Simulation summary

MgCdZn₂S₄ in Pm, #6, (001)-plane biaxial strain: +1.5% by HSE06@PBE -> calculated bandgap energy 2.85 eV